Computed values

ZrNbZn (I4mm) | r2SCAN+SOC | enthalpy of formation: -0.1 eV per atom
monteponite (cadmium oxide) | DFT-LDA (remark: doubtful: it includes the strain energy of another functional's geometry) | enthalpy of formation: -1.2 eV per atom; vs measured: formation enthalpy = -258.2 kJ/mol, or -1.338 eV/atom (fcc, 298 K)
ZrMo<sub>2</sub>Si<sub>6</sub> (C222) | MS1 | enthalpy of formation: -0.3 eV per atom
MgBeSe<sub>2</sub> (I-42d) | DFT-LDA | enthalpy of formation: -1.0 eV per atom
Hf2PdCu2 (I4/mmm) | DFT (PBEsol) | enthalpy of formation: -0.3 eV per atom
Ag<sub>2</sub>AsS<sub>3</sub> (Imm2) | DFT-LDA | enthalpy of formation: -0.1 eV per atom
MoPt (P21/m) | DFT-LDA (remark: doubtful: it includes the strain energy of another functional's geometry) | enthalpy of formation: -0.2 eV per atom
TaW<sub>2</sub>N<sub>3</sub> (Cm) | DFT (PBEsol) | enthalpy of formation: -0.6 eV per atom
LuSeF (P63/mmc) | AM05 | enthalpy of formation: -2.7 eV per atom
Sr3AsSb (Pmmn) | r2SCAN meta-GGA | enthalpy of formation: -1.3 eV per atom
Cu2PbTe3 (Imm2) | rev-vdW-DF2 | enthalpy of formation: 0.0 eV per atom
VNIF<sub>3</sub> (P-1) | rVV10 | enthalpy of formation: -1.8 eV per atom
W<sub>2</sub>ZnSe<sub>4</sub> (Fd-3m) | AM05 (remark: doubtful: it includes the strain energy of another functional's geometry) | enthalpy of formation: 0.0 eV per atom
ordered Mg<sub>0.25</sub>Cd<sub>0.75</sub>Te (R3m) | rev-vdW-DF2 | enthalpy of formation: -0.6 eV per atom
BaZn<sub>4</sub>Ge<sub>2</sub>Si (P4/mmm) | SevenNet-l3i5 (machine-learned potential) | enthalpy of formation: -0.2 eV per atom
Y<sub>2</sub>Sc<sub>2</sub>CSn<sub>2</sub> (I4/mmm) | PET-OMAD-S (machine-learned potential) | enthalpy of formation: -0.9 eV per atom
Na2ScO6Cl (R-3) | DFT (PBEsol) | enthalpy of formation: -1.2 eV per atom
WTa<sub>2</sub>S<sub>2</sub>Se<sub>4</sub> (Cm) | rVV10 | enthalpy of formation: -0.8 eV per atom
Y<sub>2</sub>PtCu (P4/mmm) | N12 | enthalpy of formation: -0.6 eV per atom
Lu<sub>3</sub>ZrO (Pm-3m) | DFT (PBEsol) | enthalpy of formation: -1.1 eV per atom
ScZr<sub>5</sub> (P-62m) | TM | enthalpy of formation: 0.0 eV per atom
TiPtZn (P-3m1) | MACE-MPA-0 (machine-learned potential) | enthalpy of formation: -0.7 eV per atom
Ag3SiF7 (Cm) | DFT-LDA (remark: doubtful: it includes the strain energy of another functional's geometry) | enthalpy of formation: -2.1 eV per atom
CaMo2O4 (I41/amd) | HSE06 hybrid DFT | enthalpy of formation: -2.1 eV per atom